Simulation summary

hydroxylated m-ZrO₂(1̄11) with 4.5 bridging OH/nm², HfCl4 adsorbed on a full inhibitor layer of butylphosphonic acid (bound by BuPO3H2 + OH* → PC4H10O3* + H2O; 4.5 per nm²), less one molecule per cell,, 1.33 nm² cell, gas at 10 Pa
functional: transition-state theory on optB88-vdW//r2SCAN+rVV10
remark: not checked against measurements; a better pose may have been missed; the reference layer relaxed to a lower form; with estimated vibrations
log10(θ) at adsorption-desorption equilibrium for the intact molecule, 250 °C, reactions ignored: -6.5

Nb in Im3̄m, vacancy-mediated jump of one Ir solute atom into an adjacent vacant Nb site, 2.86 Å jump with fractional vector 0.5, 0.5, 0.5
functional: GGA-PBEsol
remark: not checked against measurements
migration barrier: 1.56 eV

a-Al₂O₃ (7.2 OH/nm²), reaction [C2H3O2]* + Mo(cht)(CO)3 → [C2H3O2]Mo(cht)(CO)2* + CO (Mo(cht)(CO)3 = tricarbonyl(cycloheptatriene)molybdenum) at a full inhibitor layer of acetic acid (bound by AcOH + OH* → C2H3O2* + H2O; 5.4 per nm²), 1.11 nm² cell, gas at 10 Pa
functional: transition-state theory on HSE06-D3(BJ)//r2SCAN+rVV10
remark: not checked against measurements; an unconfirmed saddle; one patch of a glass that a learned potential made; the reference layer relaxed to a lower form; the slab has a lower form; with estimated vibrations
log10(net TOF / s⁻¹) at 150 °C, without competing reactions: -13.8
log10(net TOF / s⁻¹) at 250 °C, without competing reactions: -11.3
log10(net TOF / s⁻¹) at 350 °C, without competing reactions: -9.5

InGaZnO₄ (amorphous, low density, 4.75 g/cm³), Ga atom (bonded to 4 O; 3.61 Å from the defect) at interstitial H (charge -1; as H on metal; nearest metals Ga at 1.5 Å, Ga at 3.6 Å, Ga at 3.6 Å and Zn at 3.9 Å)
functional: HSE06 on r2SCAN geometries
remark: such values missed their lab check; a learned potential made the glass; usually not the lowest form at this charge
⁷¹Ga C_Q: 10.2 MHz

a-In-Zn-O (cation ratio In:Zn = 1:1), O atom (bonded to 3 In and 1 Zn; 3.27 Å from the defect) at an O vacancy (charge 0; the missing O was bonded to 1 In and 3 Zn; nearest metals In at 1.5 Å, Zn at 1.7 Å, Zn at 2.4 Å, Zn at 2.4 Å and In at 3.4 Å)
functional: LAK on r2SCAN geometries
remark: such values missed their lab check; a learned potential made the glass
C_Q(¹⁷O): 1.86 MHz

C in Fd3̄m, zinc in an interstitial position (Znᵢ), charge -1, 1 unpaired electron, no free-carrier scattering
functional: r2SCAN + T-matrix and Boltzmann transport
remark: this method missed its lab check on dopants that give free carriers; leaves out scattering by the defect's spin or reorientation
number density of defects degrading the 300 K lattice thermal conductivity by 10%: 1e+18 cm^-3
number density of defects degrading the 300 K lattice thermal conductivity by 50%: 1.5e+19 cm^-3

(101)-oriented alpha-cristobalite SiO₂ with 4.9 Q3 Si-OH surface sites per nm², band of the Mo-O stretch of OH bonded to Mo (mixed with the motion of the slab's own bonds; one mode per cell) at the reacting site after the step O-MoCl4* + H2O → O-MoCl3(OH)* + HCl (earlier: MoCl5 binds at O-H and loses Cl as HCl), 1.6 nm² cell
functional: r2SCAN+rVV10
remark: such values missed their lab check in r2SCAN+rVV10; the product may have lower forms; less sure, as it couples to atoms that were held
harmonic vibrational frequency: 726 1/cm

fcc Cu(111)/Cu(111) interface with 45.2 × 10¹⁴ O atoms/cm² between the two sides, listed from the bottom up, close-packed rows parallel, the two leads aligned
functional: LDA + Landauer transport
remark: the same calculation in r2SCAN missed its lab check on sharp joins of pure metals; an idealized interface; its magnetic state is unsure; a lower structure may exist
AR: 11.5 fΩ m²
mean electron reflection probability: 92.8 %
ballistic Landauer conductance per unit area: 0.08057 ×10¹⁵ S/m²

gas-phase oxidative addition IrCp(CO) + H2O → IrHCp(OH)(CO)
functional: PBE0-D3(BJ)//ωB97X-D3(BJ)
remark: the same calculation in ωB97M-V missed its lab check on activation energies; strong spin-orbit coupling is left out
activation enthalpy at 298 K relative to the separated reactants on the singlet surface: -31.8 kJ mol⁻¹

aqueous oxidation of the Si-Si bond of Si(OH)-Si across the dimer of a nine-atom cage cut from Si(100) and capped with H (a cluster model of silicon) by HO2⁻, 3 further explicit waters, etchant at 1 mol/L, multistep oxidation
functional: LC-ωPBE-D3(BJ)/SMD//B3LYP-D4
remark: this method missed its lab check; the change with temperature is unreliable
log10 of the Eyring rate constant per bond (s⁻¹) at 80 °C and 1 M etchant: 4.5

monocation [Al(C₂H₃O₂)₂(H₂O)₄]⁺ in water solution, octahedral, singlet, ligand bound by 2 carboxyl O; ligand, in any protonation state: acetate
functional: B3LYP-D4/C-PCM with no outer waters
harmonic wavenumber of the highest-frequency mode: 3810 1/cm

reaction Ni(iPr-amd)2(g) + Si2H6(g) → NiSi2(s) + 2 CH3CH(CH3)NC(CH3)NC(CH3)CH3(g) + 4 H2(g), iPr-amd: N,N'-diisopropylacetamidinate
functional: ωB97M(2) with measured sublimation enthalpies and rev-vdW-DF2's formation energy of the solid
remark: the same calculation in ωB97M-V missed its lab check
ΔH(298 K) of reaction: -0.72 eV

the gas-phase dissociation Ta(NtBu)F → Ta(NtBu) + F
functional: PBE0-D3(BJ)//ωB97X-D3(BJ)
remark: not checked against measurements
BDE at 0 K: 6.12 eV

the first intermediate in the aqueous cleavage of the Si-Ge bond of SiH2F-GeH3 (a cluster model of SiGe) by F⁻, 3 further explicit waters, etchant at 1 mol/L, associative path; at this point: adduct
functional: B3LYP-D4/C-PCM
d(Si–Ge) for the bond to the leaving group: 2.403 Å

MgO in Fm3̄m, primary knock-on oxygen atom, bonded to 6 Mg, 184-atom cell at 0 K, kicked about 3° off [100], 3° from pointing at a bonded neighbour, on a line that passes 0.1 Å from the Mg atom 2.1 Å ahead
functional: r2SCAN molecular dynamics
remark: not checked against measurements
stored energy of the relaxed damage for a recoil energy of 106 eV: 9.91 eV

the reaction MoO2I2* + Si(CH3)3* → MoO2I* + SiI(CH3)3* on Mo(110)
functional: harmonic transition-state theory on rev-vdW-DF2
remark: this method missed its lab check on barriers
log10(k_f/s⁻¹) at 200 °C, per site at unit coverages: -10.6
log10(k_f/s⁻¹) at 300 °C, per site at unit coverages: -6.3
log10(k_f/s⁻¹) at 400 °C, per site at unit coverages: -3.2

the reaction CoCp2* → Co(cyclo[CCHCHCHCH])(Cp)* + H* on Co/Si-terminated CoSi(100) precovered with 20.5 Co per nm², 1.56 nm² cell
functional: harmonic transition-state theory on r2SCAN+rVV10//rev-vdW-DF2
remark: the same calculation in rev-vdW-DF2 missed its lab check on clean surfaces' barriers; the energy of spin polarization is rev-vdW-DF2's; the slab's lower magnetic state isn't used; may be too fast, as any rise to the separated fragments isn't counted
log10 of the reactive sticking probability at 300 °C: 0.0

gas-phase addition reaction of WOCl₄ with SiH₂Cl₂ giving W(SiH₂ClO)Cl₅
functional: transition-state theory with Eckart tunneling on ωB97M-V//ωB97X-D3(BJ)
remark: not checked against measurements; may be far slower at low pressure
log10 of the reaction efficiency k/k_coll at 100 °C in the high-pressure limit: -19.1
log10 of the reaction efficiency k/k_coll at 200 °C in the high-pressure limit: -16.3
log10 of the reaction efficiency k/k_coll at 300 °C in the high-pressure limit: -14.5
log10 of the reaction efficiency k/k_coll at 400 °C in the high-pressure limit: -13.1

CH₃CH(CH₂)CH₃* → CH₃C(CH₂)CH₃* + H* on Al/Rh-terminated RhAl(110)
functional: optB88-vdW//rev-vdW-DF2
remark: not checked against measurements
reaction energy E_rxn, non-interacting separate adsorbates: -0.32 eV

cation-anion co-doped m-HfO₂ (P21/c), La on 6.25% of cation sites, F on 3.12% of anion sites, stress-free, one quasi-random Hf30La2O62F2 cell
functional: r2SCAN+rVV10
average Born effective charge of La: 4.32 e
average Born effective charge of Hf: 5.12 e
average Born effective charge of O: -2.57 e
average Born effective charge of F: -1.56 e

Lu-substituted polar orthorhombic HfO₂ with Lu on 18.8% of cation sites and 4.69% of the O sites vacant to compensate it, stress-free, one quasi-random Hf26Lu6O61 cell, lowest unconstrained path found for polarization reversal in 32 formula units
functional: HSE06 on r2SCAN+rVV10 geometries
remark: the polar phase is strongly distorted; a more distorted form of the stress-free polar phase is lower
calculated electronic band gap (at the transition state): 5.3 eV

Ru in P6₃/mmc, loosely packed step along the [11̄00] direction on the (0001) facet, unreconstructed, one layer high
functional: RPBE on rescaled PBEsol geometries
remark: the same calculation in r2SCAN+rVV10 missed its lab check
E_step per unit length (extrapolated to L → ∞ from terrace widths L = 4.0–9.4 Å): 211.0 meV/Å

monoclinic (P21/c) Hf0.5Zr0.5O2 with Y on 6.25% of the cation sites and compensating vacancies on 1.56% of the O sites, stress-free, one quasi-random Hf15Zr15Y2O63 cell
functional: HSE06 on r2SCAN+rVV10 geometries
remark: not checked against measurements
E − E_Pca2_1: -59.2 meV per formula unit

hydroxylated (0001) surface of wurtzite ZnO with 5.6 bridging OH groups per nm², surface Zn atom (bonded to 5 O; 1.2 Å below the adsorbate-free surface's top heavy atom; one of 2 alike) beside reacted H2S (split into SH (on Zn) and H (on O)), coverage 0.92 per nm²
functional: PBEsol ΔSCF on r2SCAN+rVV10 geometries
remark: its lab check passed, but had no case like this; the slab has an unscreened polarization field; the slab's own field lowers the top's lines by roughly 0.2 eV against the substrate's; its calibration, in a metal, may not carry over; other products may be lower
zinc 2p3/2 ionisation energy referred to the adsorbate-free surface's vacuum level after calibration against a single measured line: 1024.25 eV

Si(111) slab with every first-layer Si singly terminated by Cl, surface Cl atom (bonded to Al of the adsorbate; 3.0 Å above the adsorbate-free surface's top heavy atom) beside reacted AlMe3 (split into C2H6AlCl (with Cl from the slab, with no bond to the surface) and CH3 (on Si)), coverage 0.87 per nm²
functional: HSE06 ΔSCF on r2SCAN+rVV10 geometries
remark: its lab check passed, but had no case like this; other products may be lower
chlorine 2p3/2 ionisation energy referred to the adsorbate-free surface's vacuum level after calibration against a single measured line: 204.20 eV

rutile TiO₂ with 1 Al_Ti and 1 H_i per 16-f.u. cell, lowest arrangement found, stress-free, space group P1
functional: GGA-PBEsol
remark: not checked against measurements; the rutile cell can't hold a distortion that may lower it
calculated electronic band gap: 1.9 eV

diffusion of the Ru self-interstitial along the Σ9 (221)[1-10] symmetric tilt grain boundary in CsCl-type RuAl
functional: RPBE
remark: not checked against measurements
energy barrier to migration along [11̄0]: 0.29 eV

gas-phase dissociation n-C3F7I → CF2ICF2 + CF3, parent molecule: heptafluoro-1-iodopropane
functional: r2SCAN-D4//ωB97X-D3(BJ)
remark: not checked against measurements
BDE at 0 K: 3.46 eV

barium–hafnium neutral-atom pair in isolation, lowest electronic state found, spin-unrestricted
functional: scalar-relativistic LDA
remark: unlike r2SCAN's
net number of unpaired electrons at 0.6 Å: 2
net number of unpaired electrons at 0.7 Å: 2
net number of unpaired electrons at 1.3 Å: 0.00
net number of unpaired electrons at 2 Å: 0.00
net number of unpaired electrons at 2.2 Å: 0.00
net number of unpaired electrons at 2.4 Å: 0.00

V_O in amorphous In-Ga-O (In:Ga = 1:1 at. ratio), 180-atom sample no. 7
functional: DD-PBE0 + transition-state theory with r2SCAN prefactors
remark: a learned potential made the glass; not checked against measurements; corrected for the glass's own relaxation
activation energy of the defect diffusion coefficient, charge +2, 100–400 °C: 1.27 eV
log D_0 (base 10, D_0 in cm²/s) from the Arrhenius relation D = D_0 exp(-E_a/kT), q = +2, 100 to 400 °C: -3.0

CH3CH adsorbed on Co(0001)
functional: RPBE//rev-vdW-DF2
remark: the same calculation in rev-vdW-DF2 missed its lab check
formation energy w.r.t. CH₄(g) + H₂(g): 2.22 eV

Hf(OMe)4 adsorbed on hydroxylated monoclinic HfO2(-111), with 2.3 terminal OH and 2.3 bridging OH per nm², coverage 0.76 per nm², intact
functional: HSE06-D3//r2SCAN+rVV10
remark: not checked against measurements; counts from the monomer, though the vapour can be largely dimers; a bond of the surface opens
adsorption energy E_ads (negative = exothermic): -4.24 eV